Relaxed structures from a DFT study of the reaction O-SiI3* + NH3 → O-SiI2(NH2)* + HI (co-reactant's ligand exchange; following O-H* + SiI4 → O-SiI3* + HI; the grafted Si is bonded to one O of the surface) on α-cristobalite SiO2(101) with 4.9 single silanols per nm²

They can include metastable forms, forms that only their symmetry keeps from distorting, and reference structures, such as a clean host or a free molecule. Many lattices were held, and may come from another functional. Learned potentials proposed many of the starting structures, and made any amorphous part.

A slab (18 H, 3 I, 1 N, 64 O and 33 Si atoms), relaxed in r2SCAN+rVV10 with the first 40 atoms held:
119
Lattice="12.8567 0 0 -2.0524 12.6918 0 0 0 25" pbc="T T F"
H 7.08 2.814 6
H 3.353 5.987 6
H -0.375 9.16 6
H 8.755 12.333 6
H 1.73 0.184 6.474
H 10.859 3.357 6.474
H 7.132 6.53 6.474
H 3.405 9.703 6.474
O 5.86 1.102 7.332
O 2.133 4.275 7.332
O 11.262 7.448 7.332
O 7.535 10.621 7.332
Si 6.589 2.542 7.355
Si 2.862 5.715 7.355
Si -0.866 8.888 7.355
Si 8.264 12.061 7.355
Si 2.254 0.295 7.843
O 9.267 0.518 7.774
Si 11.383 3.467 7.843
O 5.539 3.691 7.774
Si 7.656 6.64 7.843
O 1.812 6.864 7.774
Si 3.929 9.813 7.843
O 10.941 10.037 7.774
O 0 2.816 7.898
O 9.129 5.989 7.898
O 5.402 9.162 7.898
O 1.675 12.335 7.898
Si 5.232 0.017 8.345
O 2.383 1.84 8.29
Si 1.505 3.19 8.345
O 11.512 5.013 8.29
Si 10.634 6.363 8.345
O 7.785 8.186 8.29
Si 6.907 9.536 8.345
O 4.058 11.358 8.29
O 7.806 2.577 8.414
O 4.078 5.75 8.414
O 0.351 8.923 8.414
O 9.481 12.096 8.414
Si 1.65 8.065 8.846
Si 10.775 11.238 8.848
Si 9.11 1.722 8.851
O 10.41 2.679 8.864
Si 5.379 4.892 8.854
O 6.681 5.849 8.864
O 2.951 9.024 8.869
O -0.77 12.184 8.87
O 5.225 0.623 9.843
O 1.544 3.832 9.821
O 10.693 7.012 9.818
O 6.902 10.171 9.834
O 5.198 4.31 10.349
O 1.446 7.473 10.334
O 10.52 10.662 10.337
O 8.955 1.155 10.355
O 0.216 2.053 11.217
O 9.258 5.295 11.179
Si 4.639 0.397 11.33
Si 0.917 3.514 11.268
Si 10.033 6.714 11.253
O 5.523 8.49 11.294
Si 6.304 9.908 11.311
O 1.815 11.655 11.368
O -0.175 4.652 11.626
O 9.001 7.899 11.607
O 3.614 1.584 11.702
O 5.29 11.092 11.736
Si 9.481 1.363 11.876
Si 5.718 4.507 11.873
Si 1.963 7.608 11.859
O -0.313 10.132 11.927
Si 11.069 10.793 11.85
O 3.444 7.009 12.038
O 10.953 0.739 12.097
O 7.193 3.882 12.066
O 9.599 2.925 12.273
Si 8.728 4.282 12.336
O 5.85 6.07 12.258
O 2.055 9.168 12.302
Si 1.192 10.525 12.326
O -1.615 12.334 12.303
O 5.847 0.429 12.394
Si 12.507 1.055 12.371
O 2.077 3.585 12.384
O 11.198 6.708 12.378
Si 4.968 7.418 12.38
O 7.507 9.914 12.39
Si -0.36 5.814 12.739
O 8.445 0.589 12.832
Si 3.404 2.756 12.815
O 4.686 3.738 12.843
O 0.94 6.775 12.792
Si 8.792 9.011 12.767
O 10.085 9.988 12.847
Si 5.12 12.289 12.811
O -0.121 1.761 13.823
O 8.91 5.027 13.779
O 5.031 8.041 13.878
O 1.232 11.117 13.855
H 0.779 1.715 14.182
H 9.785 4.939 14.183
O -0.689 5.149 14.191
H 8.644 7.325 14.22
H 5.906 8.23 14.238
O 8.471 8.275 14.178
O 3.046 2.151 14.269
H -0.34 4.262 14.348
O 4.928 11.658 14.302
H 3.778 1.933 14.887
H 4.869 12.381 14.972
H 3.5 10.753 15.277
Si 1.098 10.727 15.401
I 0.521 8.424 15.811
N 2.795 10.95 16.013
I 5.772 1.44 16.347
H 2.997 11.992 16.254
I -0.33 12.24 16.597
H 3.014 10.392 16.836

A slab (18 H, 3 I, 1 N, 64 O and 33 Si atoms), relaxed in r2SCAN+rVV10 with the first 40 atoms held:
119
Lattice="12.8567 0 0 -2.0524 12.6918 0 0 0 25" pbc="T T F"
H 7.08 2.814 6
H 3.353 5.987 6
H -0.375 9.16 6
H 8.755 12.333 6
H 1.73 0.184 6.474
H 10.859 3.357 6.474
H 7.132 6.53 6.474
H 3.405 9.703 6.474
O 5.86 1.102 7.332
O 2.133 4.275 7.332
O 11.262 7.448 7.332
O 7.535 10.621 7.332
Si 6.589 2.542 7.355
Si 2.862 5.715 7.355
Si -0.866 8.888 7.355
Si 8.264 12.061 7.355
Si 2.254 0.295 7.843
O 9.267 0.518 7.774
Si 11.383 3.467 7.843
O 5.539 3.691 7.774
Si 7.656 6.64 7.843
O 1.812 6.864 7.774
Si 3.929 9.813 7.843
O 10.941 10.037 7.774
O 0 2.816 7.898
O 9.129 5.989 7.898
O 5.402 9.162 7.898
O 1.675 12.335 7.898
Si 5.232 0.017 8.345
O 2.383 1.84 8.29
Si 1.505 3.19 8.345
O 11.512 5.013 8.29
Si 10.634 6.363 8.345
O 7.785 8.186 8.29
Si 6.907 9.536 8.345
O 4.058 11.358 8.29
O 7.806 2.577 8.414
O 4.078 5.75 8.414
O 0.351 8.923 8.414
O 9.481 12.096 8.414
Si 9.108 1.721 8.848
Si 5.377 4.893 8.842
Si 1.652 8.066 8.841
O 10.409 2.678 8.864
O 6.68 5.849 8.865
O 2.953 9.024 8.871
Si 10.778 11.238 8.852
O -0.77 12.185 8.869
O 5.239 0.635 9.833
O 1.556 3.822 9.833
O 10.684 6.961 9.841
O 6.891 10.193 9.832
O 8.936 1.125 10.334
O 5.154 4.304 10.32
O 1.461 7.471 10.329
O 10.571 10.648 10.344
O 0.266 2.038 11.228
Si 4.688 0.382 11.325
Si 0.971 3.493 11.303
Si 10.115 6.681 11.323
O 5.643 8.43 11.274
Si 6.357 9.883 11.324
O 9.342 5.269 11.363
O 1.887 11.627 11.358
O 3.656 1.544 11.733
O -0.105 4.636 11.701
O 9.087 7.872 11.68
Si 9.529 1.293 11.833
Si 5.772 4.444 11.808
Si 2.043 7.585 11.827
O 7.228 3.759 11.853
O 3.531 6.978 11.95
O -0.232 10.119 11.934
Si -1.711 10.784 11.851
O 5.286 10.973 11.858
O 11.005 0.657 11.953
O 5.951 6.004 12.218
O 5.929 0.414 12.347
Si 12.526 1.016 12.339
O 9.628 2.838 12.275
Si 5.059 7.337 12.311
O 2.161 9.142 12.291
Si 1.279 10.498 12.32
O -1.538 12.325 12.294
O 2.132 3.515 12.424
Si 8.709 4.166 12.367
O 11.324 6.714 12.396
O 7.588 9.916 12.368
O 8.554 0.462 12.801
Si 3.485 2.727 12.842
O 4.742 3.735 12.811
Si -0.242 5.818 12.803
O 1.065 6.774 12.81
Si 8.865 9.024 12.789
Si 5.167 12.271 12.826
O 10.166 9.987 12.86
O -0.263 1.691 13.814
O 5.087 7.957 13.831
O 8.713 4.799 13.862
O 1.379 11.048 13.864
H 0.599 1.763 14.241
H 5.971 8.074 14.208
O 8.485 8.354 14.224
O 3.287 2.137 14.331
O -0.383 5.249 14.31
H 11.941 4.458 14.442
H 8.827 7.469 14.395
O 4.933 11.791 14.378
H 8.266 4.24 14.529
H 3.571 9.058 14.639
H 4.11 2.111 14.863
H 4.015 10.646 14.938
H 4.897 12.61 14.959
N 3.374 9.848 15.275
Si 1.64 10.437 15.324
I 6.684 2.23 15.631
I 0.275 8.52 15.818
H 3.701 9.563 16.198
I 1.642 12.14 17.004

A slab (18 H, 3 I, 1 N, 64 O and 33 Si atoms), relaxed in r2SCAN+rVV10 with the first 40 atoms held:
119
Lattice="12.8567 0 0 -2.0524 12.6918 0 0 0 25" pbc="T T F"
H 7.08 2.814 6
H 3.353 5.987 6
H -0.375 9.16 6
H 8.755 12.333 6
H 1.73 0.184 6.474
H 10.859 3.357 6.474
H 7.132 6.53 6.474
H 3.405 9.703 6.474
O 5.86 1.102 7.332
O 2.133 4.275 7.332
O 11.262 7.448 7.332
O 7.535 10.621 7.332
Si 6.589 2.542 7.355
Si 2.862 5.715 7.355
Si -0.866 8.888 7.355
Si 8.264 12.061 7.355
Si 2.254 0.295 7.843
O 9.267 0.518 7.774
Si 11.383 3.467 7.843
O 5.539 3.691 7.774
Si 7.656 6.64 7.843
O 1.812 6.864 7.774
Si 3.929 9.813 7.843
O 10.941 10.037 7.774
O 0 2.816 7.898
O 9.129 5.989 7.898
O 5.402 9.162 7.898
O 1.675 12.335 7.898
Si 5.232 0.017 8.345
O 2.383 1.84 8.29
Si 1.505 3.19 8.345
O 11.512 5.013 8.29
Si 10.634 6.363 8.345
O 7.785 8.186 8.29
Si 6.907 9.536 8.345
O 4.058 11.358 8.29
O 7.806 2.577 8.414
O 4.078 5.75 8.414
O 0.351 8.923 8.414
O 9.481 12.096 8.414
Si 9.109 1.722 8.847
Si 5.375 4.892 8.846
Si 1.651 8.065 8.845
O 10.409 2.679 8.865
O 6.681 5.844 8.866
O 2.953 9.023 8.869
Si 10.777 11.238 8.851
O -0.77 12.186 8.867
O 5.252 0.627 9.842
O 1.541 3.839 9.819
O 10.688 6.975 9.836
O 6.905 10.182 9.831
O 8.937 1.142 10.342
O 5.15 4.297 10.327
O 1.459 7.469 10.331
O 10.55 10.662 10.343
O 0.223 2.065 11.214
Si 4.663 0.367 11.322
Si 0.928 3.522 11.275
O 9.285 5.302 11.295
Si 10.087 6.706 11.307
O 5.598 8.444 11.271
Si 6.331 9.888 11.31
O 1.837 11.632 11.321
O 3.639 1.551 11.709
O -0.145 4.664 11.664
O 9.065 7.904 11.657
Si 5.731 4.455 11.827
Si 2.005 7.607 11.845
O 5.281 11.029 11.769
Si 9.49 1.326 11.853
O 7.195 3.782 11.92
O -0.271 10.139 11.937
Si -1.742 10.805 11.854
O 10.966 0.702 12.024
O 3.491 6.998 11.996
O 5.892 6.012 12.233
Si 12.505 1.051 12.346
O 9.593 2.879 12.287
Si 8.695 4.221 12.338
Si 5.022 7.367 12.336
O 2.118 9.166 12.285
Si 1.241 10.523 12.326
O -1.577 12.353 12.288
O 5.856 0.376 12.409
O 2.111 3.567 12.372
O 11.264 6.704 12.414
O 7.538 9.917 12.382
O 8.473 0.533 12.814
Si 3.425 2.735 12.8
O 4.721 3.7 12.835
Si -0.285 5.821 12.799
O 1.003 6.799 12.807
Si 8.834 9.042 12.782
Si 5.139 12.251 12.829
O 10.119 10.022 12.856
O -0.21 1.756 13.808
O 8.764 4.921 13.808
O 5.092 7.989 13.844
O 1.345 11.116 13.842
H 0.665 1.738 14.219
H 5.976 8.153 14.199
O 8.47 8.358 14.213
O 3.068 2.149 14.269
H -0.633 4.236 14.323
O -0.434 5.178 14.273
H 8.874 7.504 14.405
O 5.037 11.788 14.378
H 8.498 4.363 14.549
H 4.346 11.149 14.7
H 3.775 1.799 14.824
H 3.501 9.157 14.768
H 6.994 0.709 15.258
Si 1.609 10.489 15.312
N 3.237 9.936 15.374
I 6.743 2.248 15.817
I -0.054 8.763 15.754
H 3.595 9.748 16.305
I 1.435 12.262 16.969

A slab (18 H, 3 I, 1 N, 64 O and 33 Si atoms), relaxed in r2SCAN+rVV10 with the first 40 atoms held:
119
Lattice="12.8567 0 0 -2.0524 12.6918 0 0 0 25" pbc="T T F"
H 7.08 2.814 6
H 3.353 5.987 6
H -0.375 9.16 6
H 8.755 12.333 6
H 1.73 0.184 6.474
H 10.859 3.357 6.474
H 7.132 6.53 6.474
H 3.405 9.703 6.474
O 5.86 1.102 7.332
O 2.133 4.275 7.332
O 11.262 7.448 7.332
O 7.535 10.621 7.332
Si 6.589 2.542 7.355
Si 2.862 5.715 7.355
Si -0.866 8.888 7.355
Si 8.264 12.061 7.355
Si 2.254 0.295 7.843
O 9.267 0.518 7.774
Si 11.383 3.467 7.843
O 5.539 3.691 7.774
Si 7.656 6.64 7.843
O 1.812 6.864 7.774
Si 3.929 9.813 7.843
O 10.941 10.037 7.774
O 0 2.816 7.898
O 9.129 5.989 7.898
O 5.402 9.162 7.898
O 1.675 12.335 7.898
Si 5.232 0.017 8.345
O 2.383 1.84 8.29
Si 1.505 3.19 8.345
O 11.512 5.013 8.29
Si 10.634 6.363 8.345
O 7.785 8.186 8.29
Si 6.907 9.536 8.345
O 4.058 11.358 8.29
O 7.806 2.577 8.414
O 4.078 5.75 8.414
O 0.351 8.923 8.414
O 9.481 12.096 8.414
Si 9.107 1.722 8.843
Si 1.65 8.065 8.849
O 10.409 2.675 8.866
Si 5.381 4.892 8.85
O 6.679 5.852 8.864
O 2.953 9.022 8.869
Si 10.776 11.237 8.852
O -0.771 12.186 8.868
O 5.233 0.619 9.848
O 1.554 3.83 9.823
O 10.682 7.014 9.819
O 6.909 10.177 9.83
O 8.902 1.14 10.333
O 5.217 4.294 10.341
O 1.452 7.484 10.345
O 10.543 10.655 10.339
O 0.174 2.11 11.229
O 9.253 5.32 11.203
Si 4.635 0.392 11.33
Si 0.922 3.543 11.277
Si 10.032 6.737 11.264
O 5.504 8.508 11.278
Si 6.296 9.919 11.298
O 1.822 11.651 11.368
O -0.139 4.715 11.615
O 9.004 7.925 11.625
O 3.618 1.583 11.71
O 5.285 11.115 11.702
Si 9.48 1.353 11.83
Si 5.736 4.502 11.862
Si 1.955 7.626 11.874
Si 11.081 10.819 11.858
O 10.936 0.69 11.978
O -0.305 10.156 11.966
O 7.21 3.884 12.092
O 3.439 7.026 12.07
O 9.624 2.915 12.208
O 5.855 6.074 12.218
Si 12.468 1.065 12.339
Si 8.756 4.271 12.34
O 2.062 9.181 12.331
O -1.612 12.373 12.263
O 5.839 0.438 12.415
O 2.092 3.601 12.389
O 11.197 6.734 12.388
Si 4.977 7.418 12.36
O 7.482 9.93 12.391
Si 1.199 10.553 12.375
O 8.445 0.614 12.827
Si 3.408 2.761 12.815
O 4.7 3.739 12.832
Si -0.358 5.844 12.754
O 0.935 6.816 12.829
Si 8.786 9.053 12.769
O 10.07 10.032 12.841
Si 5.13 12.308 12.778
O -0.244 1.781 13.789
O 8.973 4.94 13.81
O 5.089 8.032 13.864
O 1.292 11.15 13.876
H 9.879 4.9 14.151
O -0.717 5.134 14.175
H 5.985 8.192 14.193
O 8.419 8.352 14.189
O 3.089 2.191 14.289
H -0.327 4.264 14.338
O 4.971 11.62 14.253
H 0.295 1.307 14.447
H 8.807 7.489 14.375
H 2.876 9.018 14.572
H 3.697 1.614 14.762
H 3.724 10.411 14.812
H 4.91 12.218 15.009
N 2.99 9.804 15.214
Si 1.291 10.755 15.464
I -0.986 11.978 15.96
H 3.346 9.417 16.085
I 0.362 8.556 16.249
I 2.606 12.41 16.887

A slab (18 H, 3 I, 1 N, 64 O and 33 Si atoms), relaxed in r2SCAN+rVV10 with the first 40 atoms held:
119
Lattice="12.8567 0 0 -2.0524 12.6918 0 0 0 25" pbc="T T F"
H 7.08 2.814 6
H 3.353 5.987 6
H -0.375 9.16 6
H 8.755 12.333 6
H 1.73 0.184 6.474
H 10.859 3.357 6.474
H 7.132 6.53 6.474
H 3.405 9.703 6.474
O 5.86 1.102 7.332
O 2.133 4.275 7.332
O 11.262 7.448 7.332
O 7.535 10.621 7.332
Si 6.589 2.542 7.355
Si 2.862 5.715 7.355
Si -0.866 8.888 7.355
Si 8.264 12.061 7.355
Si 2.254 0.295 7.843
O 9.267 0.518 7.774
Si 11.383 3.467 7.843
O 5.539 3.691 7.774
Si 7.656 6.64 7.843
O 1.812 6.864 7.774
Si 3.929 9.813 7.843
O 10.941 10.037 7.774
O 0 2.816 7.898
O 9.129 5.989 7.898
O 5.402 9.162 7.898
O 1.675 12.335 7.898
Si 5.232 0.017 8.345
O 2.383 1.84 8.29
Si 1.505 3.19 8.345
O 11.512 5.013 8.29
Si 10.634 6.363 8.345
O 7.785 8.186 8.29
Si 6.907 9.536 8.345
O 4.058 11.358 8.29
O 7.806 2.577 8.414
O 4.078 5.75 8.414
O 0.351 8.923 8.414
O 9.481 12.096 8.414
Si 5.379 4.889 8.848
Si 10.778 11.24 8.848
Si 9.108 1.72 8.853
O 10.409 2.678 8.863
O 6.678 5.85 8.865
Si 1.652 8.064 8.854
O 2.951 9.024 8.867
O -0.772 12.19 8.868
O 5.23 0.645 9.834
O 1.527 3.847 9.815
O 10.662 7.02 9.818
O 6.907 10.169 9.83
O 5.2 4.266 10.327
O 10.556 10.668 10.342
O 8.937 1.153 10.353
O 1.475 7.477 10.351
O 0.109 2.163 11.238
O 9.186 5.364 11.209
Si 4.607 0.453 11.31
Si 0.861 3.598 11.257
Si 9.979 6.774 11.253
O 5.403 8.597 11.303
Si 6.23 9.992 11.284
O 1.742 11.736 11.336
O 3.592 1.67 11.639
O -0.182 4.789 11.586
O 8.96 7.98 11.591
O 5.274 11.243 11.61
Si 5.688 4.537 11.848
Si 9.423 1.388 11.883
Si 1.935 7.685 11.891
Si 11.054 10.868 11.868
O 10.893 0.766 12.133
O 7.153 3.924 12.133
O 5.812 6.121 12.108
O -0.337 10.217 12.057
O 9.561 2.963 12.227
O 3.401 7.078 12.175
O 2.04 9.259 12.251
O -1.65 12.427 12.259
O 5.775 0.49 12.416
Si 12.443 1.126 12.377
O 2.022 3.654 12.378
Si 8.698 4.318 12.356
O 11.132 6.784 12.39
Si 4.955 7.464 12.376
O 7.413 9.973 12.396
Si 1.193 10.62 12.358
Si -0.405 5.912 12.735
Si 8.73 9.108 12.728
Si 3.354 2.819 12.761
O 4.63 3.811 12.834
O 0.868 6.905 12.826
O 10.007 10.093 12.829
Si 5.05 12.328 12.813
O 8.373 0.652 12.851
O -0.178 1.808 13.839
O 8.929 5.013 13.815
O 5.239 7.971 13.894
O 1.356 11.24 13.859
H 9.839 4.971 14.146
H 6.18 8.043 14.11
H 0.724 1.752 14.19
O 2.973 2.184 14.208
O -0.755 5.189 14.154
O 8.389 8.39 14.162
O 4.763 11.657 14.225
H -0.376 4.314 14.307
H 8.772 7.517 14.315
H 3.618 1.658 14.699
H 5.413 11.12 14.778
Si 1.237 10.935 15.435
H 7.091 9.714 15.567
N 6.211 10.131 15.858
I 2.199 8.77 15.975
H 5.54 9.377 15.971
I -1.128 10.992 16.026
I 4.455 0.004 16.666
H 6.353 10.558 16.766

A slab (18 H, 3 I, 1 N, 64 O and 33 Si atoms), relaxed in r2SCAN+rVV10 with the first 40 atoms held:
119
Lattice="12.8567 0 0 -2.0524 12.6918 0 0 0 25" pbc="T T F"
H 7.08 2.814 6
H 3.353 5.987 6
H -0.375 9.16 6
H 8.755 12.333 6
H 1.73 0.184 6.474
H 10.859 3.357 6.474
H 7.132 6.53 6.474
H 3.405 9.703 6.474
O 5.86 1.102 7.332
O 2.133 4.275 7.332
O 11.262 7.448 7.332
O 7.535 10.621 7.332
Si 6.589 2.542 7.355
Si 2.862 5.715 7.355
Si -0.866 8.888 7.355
Si 8.264 12.061 7.355
Si 2.254 0.295 7.843
O 9.267 0.518 7.774
Si 11.383 3.467 7.843
O 5.539 3.691 7.774
Si 7.656 6.64 7.843
O 1.812 6.864 7.774
Si 3.929 9.813 7.843
O 10.941 10.037 7.774
O 0 2.816 7.898
O 9.129 5.989 7.898
O 5.402 9.162 7.898
O 1.675 12.335 7.898
Si 5.232 0.017 8.345
O 2.383 1.84 8.29
Si 1.505 3.19 8.345
O 11.512 5.013 8.29
Si 10.634 6.363 8.345
O 7.785 8.186 8.29
Si 6.907 9.536 8.345
O 4.058 11.358 8.29
O 7.806 2.577 8.414
O 4.078 5.75 8.414
O 0.351 8.923 8.414
O 9.481 12.096 8.414
Si 1.65 8.065 8.847
Si 10.775 11.241 8.836
Si 9.108 1.718 8.857
O 10.408 2.677 8.863
Si 5.378 4.892 8.859
O 6.682 5.847 8.865
O 2.952 9.022 8.87
O -0.77 12.185 8.87
O 5.241 0.629 9.844
O 1.545 3.854 9.809
O 10.656 7.007 9.827
O 6.968 10.158 9.828
O 1.442 7.478 10.341
O 10.514 10.659 10.318
O 8.949 1.134 10.355
O 5.183 4.336 10.364
O 0.172 2.138 11.227
Si 4.666 0.422 11.338
Si 0.915 3.574 11.26
O 9.267 5.33 11.28
Si 10.025 6.756 11.289
O 5.519 8.528 11.291
Si 6.338 9.927 11.291
O 1.827 11.694 11.385
O -0.129 4.759 11.612
O 5.34 11.152 11.601
O 3.645 1.616 11.701
O 9.01 7.953 11.663
Si -1.748 10.85 11.799
Si 9.47 1.341 11.881
Si 5.705 4.53 11.891
Si 1.982 7.654 11.853
O -0.287 10.16 11.878
O 3.452 7.034 12.024
O 10.954 0.734 12.091
O 7.176 3.895 12.064
O -1.573 12.398 12.214
O 9.575 2.908 12.25
O 5.83 6.091 12.297
O 2.086 9.213 12.278
Si 1.209 10.565 12.34
O 5.867 0.435 12.416
Si 12.502 1.091 12.356
O 2.091 3.642 12.359
Si 8.712 4.267 12.381
O 11.223 6.79 12.384
Si 4.978 7.457 12.386
O 7.515 9.939 12.403
Si -0.344 5.888 12.745
Si 3.388 2.781 12.806
O 0.933 6.897 12.843
Si 8.837 9.099 12.802
O 10.149 10.065 12.842
Si 5.128 12.245 12.778
O 8.451 0.555 12.855
O 4.678 3.754 12.872
O -0.124 1.754 13.822
O 8.833 4.902 13.867
O 5.176 8.052 13.88
O 1.176 11.088 13.874
H 4.947 8.973 14.067
O 4.925 11.387 14.136
H 0.78 1.717 14.175
O 2.935 2.178 14.237
H 9.72 5.011 14.232
O -0.679 5.224 14.19
H 0.154 8.451 14.21
H -1.159 9.47 14.241
O 8.762 8.494 14.298
H -0.292 4.366 14.396
H 8.007 7.941 14.523
H 3.513 1.599 14.767
N -0.349 9.141 14.778
H 4.381 11.76 14.853
Si 0.855 10.629 15.405
H -0.717 8.642 15.587
I 2.479 12.588 16.332
I 2.269 8.856 16.436
I -1.147 11.618 16.492

A slab (18 H, 3 I, 1 N, 64 O and 33 Si atoms), relaxed in r2SCAN+rVV10 with the first 40 atoms held:
119
Lattice="12.8567 0 0 -2.0524 12.6918 0 0 0 25" pbc="T T F"
H 7.08 2.814 6
H 3.353 5.987 6
H -0.375 9.16 6
H 8.755 12.333 6
H 1.73 0.184 6.474
H 10.859 3.357 6.474
H 7.132 6.53 6.474
H 3.405 9.703 6.474
O 5.86 1.102 7.332
O 2.133 4.275 7.332
O 11.262 7.448 7.332
O 7.535 10.621 7.332
Si 6.589 2.542 7.355
Si 2.862 5.715 7.355
Si -0.866 8.888 7.355
Si 8.264 12.061 7.355
Si 2.254 0.295 7.843
O 9.267 0.518 7.774
Si 11.383 3.467 7.843
O 5.539 3.691 7.774
Si 7.656 6.64 7.843
O 1.812 6.864 7.774
Si 3.929 9.813 7.843
O 10.941 10.037 7.774
O 0 2.816 7.898
O 9.129 5.989 7.898
O 5.402 9.162 7.898
O 1.675 12.335 7.898
Si 5.232 0.017 8.345
O 2.383 1.84 8.29
Si 1.505 3.19 8.345
O 11.512 5.013 8.29
Si 10.634 6.363 8.345
O 7.785 8.186 8.29
Si 6.907 9.536 8.345
O 4.058 11.358 8.29
O 7.806 2.577 8.414
O 4.078 5.75 8.414
O 0.351 8.923 8.414
O 9.481 12.096 8.414
Si 9.101 1.719 8.848
Si 5.381 4.895 8.846
O 10.409 2.669 8.866
O 6.68 5.853 8.864
Si 1.651 8.062 8.854
O 2.951 9.023 8.868
Si 10.777 11.243 8.858
O -0.766 12.184 8.866
O 1.567 3.809 9.832
O 10.675 7.01 9.821
O 6.934 10.186 9.819
O 5.238 0.602 9.855
O 8.842 1.15 10.334
O 5.209 4.312 10.341
O 1.463 7.465 10.347
O 10.549 10.726 10.374
O 0.137 2.088 11.204
O 9.234 5.307 11.201
O 5.42 8.535 11.182
Si 6.242 9.93 11.247
Si 4.622 0.412 11.333
Si 0.888 3.519 11.264
Si 10.012 6.728 11.259
O 1.732 11.713 11.391
O -0.156 4.72 11.559
O 8.982 7.921 11.605
O 5.242 11.144 11.599
O 3.644 1.653 11.659
Si 9.392 1.334 11.845
O 10.859 0.684 11.944
Si 5.703 4.565 11.861
Si 1.919 7.649 11.891
Si 11.006 10.896 11.919
O 7.162 3.934 12.131
O 3.409 7.084 12.148
O -0.381 10.242 12.093
O 9.536 2.895 12.245
O 5.829 6.139 12.196
Si 4.957 7.489 12.336
O 1.985 9.222 12.269
Si 12.354 1.14 12.371
O 2.025 3.564 12.421
Si 8.719 4.28 12.353
O 11.171 6.72 12.388
O 7.392 9.889 12.383
Si 1.156 10.593 12.394
O -1.724 12.431 12.418
O 5.79 0.412 12.451
Si -0.381 5.818 12.729
Si 8.72 9.043 12.743
O 8.376 0.568 12.838
Si 3.399 2.798 12.781
O 4.635 3.839 12.826
O 0.888 6.824 12.828
O 9.967 10.063 12.841
Si 5.071 12.239 12.788
O 12.37 2.003 13.726
O 8.961 4.984 13.808
O 5.214 8.177 13.794
O 1.338 11.16 13.919
H -0.561 4.064 14.072
H 9.872 4.94 14.136
O -0.709 5.026 14.115
H 6.134 8.176 14.1
O 8.381 8.308 14.16
H 4.903 10.544 14.239
O 4.9 11.509 14.221
O 3.197 2.155 14.262
H 8.698 7.401 14.266
H 3.93 1.642 14.624
H -0.035 1.748 14.624
Si 1.236 10.724 15.467
H 1.706 1.84 15.67
I 2.458 8.678 15.905
N 0.756 1.614 15.962
I -1.119 10.399 16.039
H 0.768 0.683 16.367
H 0.482 2.266 16.687
I 2.2 12.53 16.804

A slab (18 H, 3 I, 1 N, 64 O and 33 Si atoms), relaxed in r2SCAN+rVV10 with the first 40 atoms held:
119
Lattice="12.8567 0 0 -2.0524 12.6918 0 0 0 25" pbc="T T F"
H 7.08 2.814 6
H 3.353 5.987 6
H -0.375 9.16 6
H 8.755 12.333 6
H 1.73 0.184 6.474
H 10.859 3.357 6.474
H 7.132 6.53 6.474
H 3.405 9.703 6.474
O 5.86 1.102 7.332
O 2.133 4.275 7.332
O 11.262 7.448 7.332
O 7.535 10.621 7.332
Si 6.589 2.542 7.355
Si 2.862 5.715 7.355
Si -0.866 8.888 7.355
Si 8.264 12.061 7.355
Si 2.254 0.295 7.843
O 9.267 0.518 7.774
Si 11.383 3.467 7.843
O 5.539 3.691 7.774
Si 7.656 6.64 7.843
O 1.812 6.864 7.774
Si 3.929 9.813 7.843
O 10.941 10.037 7.774
O 0 2.816 7.898
O 9.129 5.989 7.898
O 5.402 9.162 7.898
O 1.675 12.335 7.898
Si 5.232 0.017 8.345
O 2.383 1.84 8.29
Si 1.505 3.19 8.345
O 11.512 5.013 8.29
Si 10.634 6.363 8.345
O 7.785 8.186 8.29
Si 6.907 9.536 8.345
O 4.058 11.358 8.29
O 7.806 2.577 8.414
O 4.078 5.75 8.414
O 0.351 8.923 8.414
O 9.481 12.096 8.414
Si 9.103 1.719 8.847
Si 5.379 4.893 8.843
Si 1.653 8.064 8.849
Si 10.776 11.241 8.848
O 10.41 2.67 8.866
O 6.681 5.847 8.865
O 2.951 9.025 8.866
O -0.771 12.19 8.869
O 5.262 0.634 9.842
O 1.535 3.803 9.843
O 10.671 6.998 9.83
O 6.937 10.178 9.821
O 8.881 1.138 10.334
O 5.18 4.29 10.326
O 1.484 7.453 10.334
O 10.542 10.69 10.347
Si 4.669 0.396 11.322
O 0.183 2.086 11.296
Si 0.934 3.521 11.31
O 9.312 5.278 11.259
Si 10.052 6.717 11.294
O 5.519 8.515 11.263
Si 6.324 9.919 11.289
O 1.817 11.681 11.325
O 3.654 1.601 11.689
O -0.116 4.686 11.699
O 9.017 7.889 11.676
O 5.32 11.127 11.653
Si 9.451 1.309 11.838
Si 5.767 4.506 11.818
Si 2.025 7.651 11.849
O 10.917 0.635 11.939
O -0.278 10.162 11.927
Si 11.098 10.8 11.857
O 7.217 3.817 11.969
O 3.494 7.022 12.056
O 9.626 2.864 12.247
O 5.919 6.069 12.168
O 2.129 9.223 12.207
Si 8.737 4.216 12.341
Si 1.236 10.554 12.322
O 5.843 0.413 12.433
Si 12.422 1.029 12.358
O 2.11 3.552 12.423
O 11.238 6.709 12.398
Si 5.04 7.411 12.352
O 7.519 9.918 12.37
O -1.628 12.343 12.368
O 8.439 0.562 12.844
Si 3.476 2.776 12.787
O 4.738 3.775 12.83
Si -0.283 5.883 12.777
O 0.987 6.875 12.814
Si 8.807 9.043 12.805
O 10.117 9.993 12.843
Si 5.119 12.246 12.805
O 8.754 4.831 13.839
O 1.28 11.163 13.82
O 12.557 1.609 13.873
O 5.351 7.933 13.855
H 12.333 2.531 14.049
O -0.489 5.173 14.232
H 9.567 5.21 14.186
O 4.954 11.473 14.211
O 3.29 2.153 14.288
O 8.601 8.421 14.281
H 4.753 8.573 14.274
H 7.701 8.13 14.482
H -0.987 12.357 14.575
H 4.083 2.084 14.832
H 2.31 0.702 14.873
H 4.409 11.821 14.925
H -0.153 5.646 14.999
N -0.236 12.562 15.237
Si 0.954 11.019 15.413
I 2.537 8.926 15.78
H 1.372 0.129 16.115
I -1.048 9.737 16.205
I 2.42 12.498 16.877
